First-principles data

Ti4InGaC2 in R-3m
functional: r2SCAN meta-GGA
crystal density: 5.803 g cm⁻³
mean nearest-neighbour distance: 2.316 Å
lattice parameter along the a axis: 3.101 Å
unit cell dimension c: 41.24 Å
average Ti-site bond length (3 nearest neighbors): 2.116 Å